Calculated properties

Calculations on an O atom (bonded to 2 In and 1 Zn; 3.64 Å from the defect) at an O vacancy holding one H (charge +1; as H on metal; the missing O was bonded to 2 Ga and 1 Zn; nearest metals Ga at 1.8 Å, Ga at 2.0 Å, Zn at 2.7 Å, Zn at 2.9 Å and Zn at 3.2 Å) in amorphous InGaZnO4 (cooled at 3 K/ps) with DFT-r2SCAN (remark: not checked against measurements; a learned potential made the glass; without the cell's charged background, about 0.2 eV higher per unit of positive charge; with the core hole its sign may differ) yield an initial-state ΔBE(O 1s) vs. the O mean in the defect-free film of -0.47 eV and a ΔE$_B$(O 1s, initial state) with respect to the same site in the defect-free cell of 0.18 eV.